Computed values

| Formula | Space group | System | Theory | Remark | Result | experiment |
|---|---|---|---|---|---|---|
| hafnium zirconium titanium oxide (Hf2ZrTiO8) | P-42m, No. 111 | - | PBEsol | doubtful | hole effective mass (harmonic mean over directions) 2.294 m0 | - |
| InGa3Se3S | P3m1, No. 156 | - | PBEsol+D3(BJ) | - | hole effective mass (harmonic mean over directions) 0.178 m0 | - |
| strontium hafnium titanium oxide (Sr2HfTiO6) | Amm2, No. 38 | - | PBEsol+U | doubtful | hole effective mass (harmonic mean over directions) 1.278 m0 | - |
| potassium tetrabromoplatinate (K2PtBr4) | P4/mmm, No. 123 | +0.8% biaxial strain in the (001) plane | PBE | doubtful | hole effective mass (harmonic mean over directions) 4.274 m0 | - |
| rubidium indium sulfide (RbInS2) | I-42d, No. 122 | at 1.5 GPa | LDA | - | hole effective mass (harmonic mean over directions) 0.589 m0 | - |
| Mo3WS8 | Pmm2 | +0.8% biaxial strain in the (010) plane | rev-vdW-DF2 | - | hole effective mass (harmonic mean over directions) 0.653 m0 | - |
| KInTe2 | I4/mcm | on the lattice of TlInTe2 | LDA | - | hole effective mass (harmonic mean over directions) 0.508 m0 | - |
| Cu2GaAlSe4 | I-4 | +1.5% uniaxial strain along [100] | PBEsol | - | hole effective mass (harmonic mean over directions) 0.194 m0; strain energy Es 0.781 meV per atom; uniaxial tensile stress (negative in compression) 0.809 GPa | - |
| magnesium zinc oxide (Mg3Zn2O5) | R-3m, No. 166 | - | PBEsol | - | hole effective mass (harmonic mean over directions) 1.098 m0; G_VRH 91.05 GPa; Young's modulus (Voigt–Reuss–Hill average) 231.4 GPa; elastic constant C11 312.5 GPa; elastic constant C12 102.0 GPa | - |
| AlB4N5 | R3m | - | PBE | - | hole effective mass (harmonic mean over directions) 0.987 m0 | - |
| rocksalt sodium bromide | Fm-3m, No. 225 | - | r²SCAN | - | hole effective mass (harmonic mean over directions) 1.041 m0; melting temperature Tm 966.3 K | melting point = 755 °C, or 1028 K (cubic) |
| calcium lanthanum sulfide (CaLa2S4) | I-42d, No. 122 | +2% biaxial strain in the (001) plane | vdW-DF2 | - | hole effective mass (harmonic mean over directions) 0.847 m0 | - |
| gallium aluminum oxide (Ga3AlO6) | Cm, No. 8 | +1.5% shear strain between [100] and [010] | WC | - | hole effective mass (harmonic mean over directions) 3.367 m0 | - |
| Ba2ZrTiO6 | Fm-3m | at 7.5 GPa | r²SCAN | doubtful | hole effective mass (harmonic mean over directions) 1.210 m0 | - |
| magnesium hafnium oxide (MgHf2O5) | Cmcm, No. 63 | at 2.5 GPa | LDA | doubtful | hole effective mass (harmonic mean over directions) 0.996 m0 | - |
| Cd4SSe2Te | Cm, No. 8 | -3% uniaxial strain along [010] | PBE | doubtful: the gap is so narrow that the bands may be inverted | hole effective mass (harmonic mean over directions) 0.129 m0 | - |
| SiGe3O8 | C2 | -2% uniaxial strain along [010] | PBE | - | hole effective mass (harmonic mean over directions) 2.607 m0 | - |
| Al2PAs | R3m, No. 160 | -3% biaxial strain in the (0001) plane, other dimensions held | PBE | - | hole effective mass (harmonic mean over directions) 0.327 m0; strain energy Es 24.73 meV per atom; mean biaxial stress (tension positive) -6.310 GPa | - |
| AlB3N2P2 | R3m | at 9 GPa | GFN1-xTB (tight binding) | - | hole effective mass (harmonic mean over directions) 0.353 m0 | - |
| Al5GaAs4Sb2 | P1, No. 1 | +2% biaxial strain in the (100) plane, other dimensions held | PBE | doubtful | hole effective mass (harmonic mean over directions) 0.146 m0 | - |
| lead tin titanium oxide (Pb3SnTi2O9) | P4mm, No. 99 | - | PBE | - | hole effective mass (harmonic mean over directions) 0.719 m0; G_VRH 32.17 GPa; Young's modulus (Voigt–Reuss–Hill average) 83.44 GPa; elastic constant C11 173.7 GPa; elastic constant C12 88.80 GPa | - |
| InGa2Sb2As | P3m1, No. 156 | at 6 GPa | PBEsol | doubtful: the gap is so narrow that the bands may be inverted | hole effective mass (harmonic mean over directions) 0.061 m0 | - |
| Al3PAs2 | Imm2, No. 44 | - | PBEsol | - | hole effective mass (harmonic mean over directions) 0.271 m0; G_VRH 41.48 GPa; Young's modulus (Voigt–Reuss–Hill average) 105.5 GPa; Poisson's ratio (Voigt–Reuss–Hill average) 0.272; Vickers hardness (empirical model) 6.263 GPa | - |
| fluorite cadmium(II) fluoride | - | -1.5% uniaxial strain along [110] | PBEsol+SOC | doubtful | hole effective mass (harmonic mean over directions) 2.793 m0 | - |